Compound & Space group & Case & Method & Result \\
\hline
tetragonal Al2CuNiRu & I4mm & +2.4% uniaxial strain along [110] & HSE06 hybrid DFT & density of states within about 0.2 eV of the Fermi level 0.279 states/eV per atom \\
rhombohedral IrPbF6 & R-3 & - & DFT (PBEsol) & density of states within about 0.2 eV of the Fermi level 0.871 states/eV per atom; spin polarisation near the Fermi level -94.09 %; shear modulus (Hill average) 8.22 GPa; Young's modulus (Hill average) 20.12 GPa; elastic constant C11 19.11 GPa; elastic constant C12 2.13 GPa \\